formula	symmetry	theory	result
α-CoI2	-	r²SCAN+rVV10	maximum local magnetic moment 2.50 Bohr magnetons; magnetisation μ0M 0.00 T
NbVO5	P4/nmm	DFT (r2SCAN)	density 3.96 g cm⁻³; ΔE vs. competing phases 8 meV atom⁻¹; atomisation energy per atom 6.33 eV per atom
RbCoO2	Cmce	DFT (r2SCAN)	maximum local magnetic moment 2.59 Bohr magnetons; magnetisation μ0M 0.00 T; E(lowest non-FM order) − E(FM) -190 meV per magnetic atom
lithium manganese ruthenium bromide LiMnRuBr6	P-1	r²SCAN+U+rVV10	magnetization M 0.00 μ_B/atom